DFT-r2SCAN predicts that the (001) surface of Cs2FeO4 (space group Pnma) has an adsorption energy of O by r2SCAN of 3.23 eV, an adsorption energy of Cl by r2SCAN of 0.88 eV and an adsorption energy of O less that of Cl by r2SCAN of 2.35 eV. DFT-r2SCAN predicts that the (111) Co4 Mn1 Nb1 surface (space group No. 216) has an adsorption energy of O by r2SCAN of -1.71 eV, an adsorption energy of C by r2SCAN of 1.73 eV and an adsorption energy of C less that of O by r2SCAN of 3.438 eV. DFT-r2SCAN gives the (11$\bar{1}$) Al4 Mo1 surface (space group No. 8) an adsorption energy of O by r2SCAN of -2.381 eV. DFT-r2SCAN predicts that the (210) Ge1 Ni1 V1 surface (space group No. 62) has an adsorption energy of O by r2SCAN of -0.84 eV, an adsorption energy of C by r2SCAN of 2.29 eV and an adsorption energy of C less that of O by r2SCAN of 3.122 eV. DFT-r2SCAN predicts that the (10-11) surface of Mn3FeSi4 (space group R3) has an adsorption energy of O by r2SCAN of -0.77 eV, an adsorption energy of N by r2SCAN of -0.48 eV and an adsorption energy of N less that of O by r2SCAN of 0.288 eV. DFT-r2SCAN gives the (10$\bar{1}$4) C2 Sc1 Ta1 surface (space group No. 166) (slab: large) an adsorption energy of O by r2SCAN of -0.416 eV. DFT-r2SCAN predicts that the (100) Al1 Fe7 surface (space group No. 139) (slab: large) has an adsorption energy of O by r2SCAN of -1.241 eV. DFT-r2SCAN gives the (11$\bar{2}$0) Ce2 Co15 Ga2 surface (space group No. 166) an adsorption energy of O by r2SCAN of -2.535 eV.